DFT results

Within r2SCAN ΔSCF on r2SCAN+rVV10 geometries, a surface Hf atom (bonded to 6 O, and to O of the adsorbate; 1.1 Å below the adsorbate-free surface's top heavy atom) beside intact adsorbed hexafluoroacetylacetone (enol) on clean monoclinic HfO₂(001) surface (surface concentration Γ = 0.95 nm⁻²) (remark: its lab check passed, but had no case like this; the surface is metastable, as it has a lower form; its calibration, in a metal, may not carry over; at best metastable, as a reacted form is lower; a bond of the surface opens; less sure for a transition metal in a compound) is found to have a Hf 4f7/2 binding energy (referenced to the vacuum level of the adsorbate-free surface, calibrated to one measured line) of 22.27 eV.
A Hf atom (in Cl2Hf; bonded to 2 Cl, and to 2 O of the surface) of the adsorbed product of the step O-HfCl3* + H → O-HfCl2* + HCl (earlier: HfCl4 binds at O-H and loses Cl as HCl) on (101)-oriented α-cristobalite SiO₂ with a single-silanol surface concentration of 4.9 × 10¹⁴ cm⁻² (surface concentration Γ = 0.61 nm⁻²) was studied in PBEsol ΔSCF on r2SCAN+rVV10 geometries (remark: its lab check passed, but had no case like this; its calibration, in a metal, may not carry over; the product may have lower forms; about the mean of a spin-split line; less sure for a transition metal in a compound), where its Hf 4f7/2 binding energy (referenced to the vacuum level of the adsorbate-free surface, calibrated to one measured line) equals 22.02 eV.
A Hf atom (in C9H17HfN2; bonded to 2 N and 5 C, and to Ge of the surface) of reacted HfCp(NMe2)3 (split into C9H17HfN2 (on Ge) and C2H6N (on Si)) on clean Si₀.₅Ge₀.₅(100)-p(2×2) with buckled dimers (surface concentration Γ = 0.82 nm⁻²) was studied in r2SCAN ΔSCF on r2SCAN+rVV10 geometries (remark: its lab check passed, but had no case like this; one random arrangement of the alloy; its calibration, in a metal, may not carry over; other products may be lower; less sure for a transition metal in a compound), where its Hf 4f7/2 binding energy (referenced to the vacuum level of the adsorbate-free surface, calibrated to one measured line) equals 20.50 eV.
Within PBEsol ΔSCF on r2SCAN+rVV10 geometries, a Hf atom (bonded to 4 Cl, and to 2 O of the surface) of intact adsorbed HfCl4 on OH-terminated anatase TiO₂(001) (4.7 terminal OH nm⁻²) (surface concentration Γ = 0.78 nm⁻²) (remark: its lab check passed, but had no case like this; the real surface's full reconstruction is left out; its calibration, in a metal, may not carry over; less sure for a transition metal in a compound) is found to have a Hf 4f7/2 binding energy (referenced to the vacuum level of the adsorbate-free surface, calibrated to one measured line) of 22.43 eV.
Within PBEsol ΔSCF on r2SCAN+rVV10 geometries, a Hf atom (bonded to 4 Cl, and to 2 Pt of the surface) of intact adsorbed HfCl4 on Pt(111) (clean surface) (surface concentration Γ = 0.94 nm⁻²) (remark: its lab check passed, but had no case like this; its calibration, in a metal, may not carry over; less sure for a transition metal in a compound) is found to have a Hf 4f7/2 binding energy (referenced to the Fermi level, calibrated to one measured line) of 15.54 eV.